Computed values

Within HISS, TiCu2Al (Fm-3m) (+1.6% biaxial strain in the (001) plane) (remark: without LO-TO splitting) is found to have a highest-frequency Γ mode without LO–TO splitting of 314 cm-1.
Within HSE, MgHfPtZn (F-43m) (remark: without LO-TO splitting) is found to have a highest-frequency Γ mode without LO–TO splitting of 269 cm-1.
tetragonal BaF₅Y (P4/mmm, no. 123) (-2.25% equibiaxial strain in (001)) was studied in GGA-PBEsol (remark: without LO-TO splitting), where its highest-frequency Γ mode without LO–TO splitting equals 430 cm-1.
Within vdW-DF-cx, chalcopyrite BCuSe₂ (I4̄2d, no. 122) (remark: without LO-TO splitting) is found to have a highest-frequency Γ mode without LO–TO splitting of 585 cm-1.